Calculated properties

At the r2SCAN, against HSE06's band edges level, interstitial Na in Bi3ScO6 [R-3] shows a donor energy level below the bottom of the conduction band of 0.80 eV, an acceptor level above the VBM of 2.67 eV and a distance of the deepest charge transition level from the closer band edge of 0.80 eV.
According to r2SCAN, against HSE06's band edges, a Co interstitial defect in Hf₃GeO₈ [No. 121] has a donor energy level below the bottom of the conduction band of 1.78 eV, an acceptor level above the VBM of 4.65 eV and a distance of the deepest charge transition level from the closer band edge of 3.09 eV.
At the r2SCAN, against HSE06's band edges level, Cu incorporated on the Mg sublattice in post-perovskite magnesium metagermanate shows a donor energy level below the bottom of the conduction band of 3.28 eV, an energy depth of the deepest Cu-related level of 1.45 eV and an acceptor level above the VBM of 3.38 eV.
According to r2SCAN, against HSE06's band edges, a Cu interstitial defect in hexagonal tungsten bronze-type aluminum fluoride has a donor energy level below the bottom of the conduction band of 3.34 eV, an acceptor level above the VBM of 9.17 eV and a distance of the deepest charge transition level from the closer band edge of 3.34 eV.
According to r2SCAN, against HSE06's band edges, a H interstitial defect in AgPS [No. 62] has a donor energy level below the bottom of the conduction band of 0.32 eV, a distance of the deepest charge transition level from the closer band edge of 0.32 eV, an acceptor level above the VBM of 0.57 eV and a formation energy of H_i⁺ at the VBM of 1.09 eV.
According to r2SCAN, against HSE06's band edges, Au incorporated on the Zn sublattice in ordered ZnSn₀.₅Si₀.₅P₂ [No. 82] has a donor energy level below the bottom of the conduction band of 1.71 eV, an acceptor level above the VBM of 0.72 eV and a distance of the deepest charge transition level from the closer band edge of 0.72 eV.
At the r2SCAN, against HSE06's band edges level, P on F's site in MgF2 [Pa-3] shows a donor energy level below the bottom of the conduction band of 4.03 eV, an acceptor level above the VBM of 6.35 eV, a distance of the deepest charge transition level from the closer band edge of 4.03 eV, a defect emission peak energy of 1.73 eV and a classical energy barrier to non-radiative capture at the defect of 0.21 eV.
At the r2SCAN, against HSE06's band edges level, a Cu interstitial defect in indium niobate [No. 13] shows a donor energy level below the bottom of the conduction band of 0.57 eV and a distance of the deepest charge transition level from the closer band edge of 2.19 eV.